Computed values

compound	space group	method	electron effective mass [m_0]
Ag2Ga2Te3S	C2	r2SCAN+rVV10	0.12